compound  space group  system  theory  result
Fe₂Si  P3̄m1  -  r2SCAN meta-GGA  magnetic moment per atom 0.00 μB per atom
CaNi₃Zn₂  Cmmm  (110) surface, no spin  r2SCAN meta-GGA  work function φ 3.02 eV